PBEsol gives NiAs₂ (space group Pa3̄, #205) (at the lattice parameters of PtAs₂) a density of states within about 0.4 eV of the Fermi level of 0.409 states/eV per atom.

SCAN predicts that Ti₅MoN₆ (space group C2/m, #12) (-1.2% axial strain in the [001] direction) has a density of states within about 0.4 eV of the Fermi level of 0.423 states/eV per atom.

PBE predicts that Sn₂GeSi (space group Cm, #8) (+0.8% axial strain in the [100] direction) has a density of states within about 0.4 eV of the Fermi level of 0.073 states/eV per atom, an energy relative to the unstrained cell of 0.421 meV/atom and a uniaxial stress, positive in tension of 0.681 GPa.

LAK predicts that Sc₅Al₂P₇ (space group C2/m, #12) has a density of states within about 0.4 eV of the Fermi level of 0.085 states/eV per atom.

SCAN predicts that MgCo₆Sn₆ (space group P6/mmm, #191) has a density of states within about 0.4 eV of the Fermi level of 0.765 states/eV per atom.

PBE predicts that FeCoO₂ (space group P3m1, #156) has a density of states within about 0.4 eV of the Fermi level of 0.952 states/eV per atom, a spin polarisation near the Fermi level of -75.59 % and a largest spin moment on one atom of 3.472 μB.

optB88-vdW predicts that Hf₃WSi₂ (space group C2, #5) (at the lattice parameters of Ta₃WSi₂) has a density of states within about 0.4 eV of the Fermi level of 0.506 states/eV per atom.

LAK gives HfSnO2 (space group P321) (on the lattice of HfTiO2) a density of states within about 0.4 eV of the Fermi level of 0.264 states/eV per atom.

optB88-vdW predicts that Nb₂VN₃ (space group P6̄m2, #187) (+3.6% biaxial strain in (0001), no Poisson relaxation) has a density of states within about 0.4 eV of the Fermi level of 0.264 states/eV per atom.

PBEsol predicts that ZrGeSi₂S₈ (space group I4̄, #82) has a density of states within about 0.4 eV of the Fermi level of 0.379 states/eV per atom.

PBEsol gives VPt₂NiSi₂ (space group Pmc2₁, #26) a density of states within about 0.4 eV of the Fermi level of 0.674 states/eV per atom, a spin polarisation near the Fermi level of 12.71 % and a largest spin moment on one atom of 1.330 μB.

PBE gives HfTiV₂Se₈ (space group Cmm2, #35) a density of states within about 0.4 eV of the Fermi level of 0.550 states/eV per atom, a spin polarisation near the Fermi level of 63.43 % and a largest spin moment on one atom of 1.327 μB.